Simulation summary

1. rhombohedral Sr2AuN (R-3m): r2SCAN √⟨u²⟩ per Cartesian component for Sr at 0 K 0.043 Å, √⟨u²⟩ per Cartesian component for Au at 0 K 0.052 Å, √⟨u²⟩ per Cartesian component for N at 0 K 0.066 Å
2. ScVSbO6 (C2/c): r2SCAN+U √⟨u²⟩ per Cartesian component for Sc at 0 K 0.043 Å, √⟨u²⟩ per Cartesian component for V at 0 K 0.038 Å, √⟨u²⟩ per Cartesian component for Sb at 0 K 0.030 Å, √⟨u²⟩ per Cartesian component for O at 0 K 0.053 Å